Within HSE06, AgZn$_{2}$GaSe$_{4}$ in #121 ([110] axis strained uniaxially by -1.2%) is found to have a computed energy band gap of 1.81 eV.
RbKZn$_{2}$P$_{2}$ in #164 was studied in PBEsol (remark: doubtful), where its ε$_{∞}$ (isotropic average) equals 8.260 and its polarization-averaged long-wavelength refractive index equals 2.874.